DFT results

According to DFT (r2SCAN), amorphous SiO2/largely crystalline HfO2 with a mixed oxide layer of 75% V and 25% W (remark: a learned potential made the glass; the threshold shift missed its lab check) has a shift in threshold voltage of -0.263 V and an energy relative to the crystalline oxide, normalised per cation of -0.096 eV.

At the DFT (r2SCAN) level, the amorphous-SiO2/mostly crystalline HfO2 interface with a layer of rubidium oxide (remark: a learned potential made the glass) shows a shift in threshold voltage of -2.166 V.